According to G0W0 from r²SCAN, before the exciton, NaAlGe2O6 clinopyroxene has a computed G0W0 band gap without excitonic effects of 6.64 eV.